We ran r2SCAN on a neutral Ni-on-Mo antisite defect (6-fold site) in Mo9NiSi6 (C2) (32-atom cell) and found that its density of electronic states g(E) within roughly 0.4 eV on either side of the Fermi level is 0.547 states/eV per atom.

When a neutral Ni-on-S antisite defect (next to 1 Ni and 3 Rh) in Rh5NiS8 (I-4m2) (28-atom cell) is calculated with r2SCAN, the density of electronic states g(E) within roughly 0.4 eV on either side of the Fermi level is 0.655 states/eV per atom.

We ran r²SCAN+SOC on Zr4RhCu3 (R-3m) and found that its density of electronic states g(E) within roughly 0.4 eV on either side of the Fermi level is 0.828 states/eV per atom.

We ran r2SCAN on Sn substituting for Ni in Ni (Fm-3m) (1 in 27) and found that its density of electronic states g(E) within roughly 0.4 eV on either side of the Fermi level is 1.182 states/eV per atom, its spin polarization ratio near the Fermi energy is -71.11 % and its maximum spin magnetic moment on a single atom is 0.801 μ_B.

When Bi at the Nb position (4-fold site) in pentaniobium trisilicide (Nb5Si3) (Fmmm) (1 in 20) is calculated with rVV10, the density of electronic states g(E) within roughly 0.4 eV on either side of the Fermi level is 0.507 states/eV per atom.

When Sc2AsTe (R-3m) is calculated with HSE06, the density of electronic states g(E) within roughly 0.4 eV on either side of the Fermi level is 0.367 states/eV per atom.

We ran PBEsol on a neutral Cu-on-Rh antisite defect (next to 4 Al and 4 Cu) in Rh4CuAl3 (Pmmm) (32-atom cell) and found that its density of electronic states g(E) within roughly 0.4 eV on either side of the Fermi level is 0.338 states/eV per atom.

We ran LDA on CsRbNp2Cu2S6 (Amm2) and found that its density of electronic states g(E) within roughly 0.4 eV on either side of the Fermi level is 1.086 states/eV per atom, its spin polarization ratio near the Fermi energy is 99.94 % and its maximum spin magnetic moment on a single atom is 3.154 μ_B.

We ran HSE06 on a neutral Si vacancy (site 6 of 6) in GeSi3C3Sn (P1) (32-atom cell) and found that its density of electronic states g(E) within roughly 0.4 eV on either side of the Fermi level is 0.147 states/eV per atom.

When Zn at the Ti position in titanium disilicide (TiSi2) (P3212) (1 in 9) is calculated with SCAN+rVV10 (remark: doubtful: the average over energy may be far from the value at the Fermi level itself, and can even change the other way), the density of electronic states g(E) within roughly 0.4 eV on either side of the Fermi level is 0.365 states/eV per atom.

We ran PBEsol on PtB (R-3m) and found that its density of electronic states g(E) within roughly 0.4 eV on either side of the Fermi level is 0.224 states/eV per atom.

When Nb8Se3S (I4mm) is calculated with GFN1-xTB (tight binding) (remark: doubtful: it relaxed to a cell whose proportions differ from the given one's by over 8%), the density of electronic states g(E) within roughly 0.4 eV on either side of the Fermi level is 1.629 states/eV per atom and the alloy formation enthalpy from the P4/nmm parent compounds Nb2Se and Nb2S is -3.399 meV atom⁻¹.

When Ag at the Rh position in Ca2Rh3Pt (R-3m) (1 in 12) is calculated with LDA, the density of electronic states g(E) within roughly 0.4 eV on either side of the Fermi level is 0.741 states/eV per atom.

When Fe at the Rh position in RhInBi (F-43m) (1 in 8) is calculated with LDA, the density of electronic states g(E) within roughly 0.4 eV on either side of the Fermi level is 0.543 states/eV per atom, the spin polarization ratio near the Fermi energy is -15.96 %, the net spin magnetisation per cell is 1.933 μ_B and the maximum spin magnetic moment on a single atom is 2.276 μ_B.

When Cd at the Ca position in Ca2Zn3 (P4/mbm) (1 in 12) is calculated with v2-sregTM, the density of electronic states g(E) within roughly 0.4 eV on either side of the Fermi level is 0.534 states/eV per atom.

We ran MS1 on a neutral N interstitial in ZrNb2MoN4 (P3m1) (32-atom cell) and found that its density of electronic states g(E) within roughly 0.4 eV on either side of the Fermi level is 0.307 states/eV per atom.